W(110) with half a monolayer of O adsorbed at three-fold hollows in a (2×1) pattern, F atom (in F5Mo; bonded to Mo; F-Mo 1.82 Å) of reacted MoF6 (split into F5Mo (on O and W) and F (on W)), adsorbed at a surface density of 0.88 × 10¹⁴ per cm² by r²SCAN+rVV10 (remark: other products may be lower) => vertical offset Δz from the highest non-H atom of the pre-adsorption surface 2.6 Å
bare wurtzite ZnO(10-10), F atom (in F5Mo; bonded to Mo; F-Mo 1.83 Å) of reacted MoF6 (split into F5MoO (with O from the slab, on Zn) and F (on Zn)), coverage 0.75 per nm² by r²SCAN+rVV10 (remark: other products may be lower) => vertical offset Δz from the highest non-H atom of the pre-adsorption surface 4.4 Å
fluorinated m-HfO2(001) with 7.6 bridging F/nm², F atom (bonded to Hf of the surface; F-surface Hf 2.01 Å) of reacted NF3 (split into NO (with O from the slab, with no bond to the surface) and 3 × F (on Hf)), adsorbed at a surface density of 0.95 × 10¹⁴ per cm² by r²SCAN+rVV10 (remark: one of several forms of this termination; the surface is metastable, as it has a lower form; other products may be lower) => vertical offset Δz from the highest non-H atom of the pre-adsorption surface 0.4 Å
bare Ge(100), with buckled dimers (p(2×2)), N atom (in C8H24N4Ta; bonded to 2 C and Ta; N-C 1.45 to 1.46 Å, N-Ta 1.97 Å) of reacted Ta(NMe2)5 (split into C8H24N4Ta (on Ge) and C2H6N (on Ge)), coverage 0.78 per nm² by r²SCAN+rVV10 (remark: other products may be lower) => vertical offset Δz from the highest non-H atom of the pre-adsorption surface 2.8 Å
clean NiSi(010) (Pnma setting, b the shortest axis), Ti atom (bonded to 4 I, and to 3 Si and 4 Ni of the surface) of intact adsorbed TiI4, adsorbed at a surface density of 0.89 × 10¹⁴ per cm² by r²SCAN+rVV10 (remark: the thin slab distorts; the surface is metastable, as it has a lower form; partly dissociated, with a bond stretched by over 18%; at best metastable, as a reacted form is lower) => vertical offset Δz from the highest non-H atom of the pre-adsorption surface 1.3 Å
clean C54-TiSi2(001) slab, O atom (in C3CoO3; bonded to C, and to Ti of the surface; O-C 1.23 Å, O-surface Ti 2.11 Å) of reacted Co(CO)3(NO) (split into C3CoO3 (on Si and Ti), N (on Si and Ti) and O (on Si and Ti)), adsorbed at a surface density of 0.64 × 10¹⁴ per cm² by r²SCAN+rVV10 (remark: the thin slab distorts; the surface is metastable, as it has a lower form; other products may be lower) => vertical offset Δz from the highest non-H atom of the pre-adsorption surface 2.1 Å
clean Ru(0001) surface, C atom (bonded to N and 3 C; C-N 1.47 Å, C-C 1.53 Å) of intact adsorbed Mo(NtBu)2(NMe2)2, adsorbed at a surface density of 0.63 × 10¹⁴ per cm² by r²SCAN+rVV10 (remark: partly dissociated, with a bond stretched by over 18%) => vertical offset Δz from the highest non-H atom of the pre-adsorption surface 3.1 Å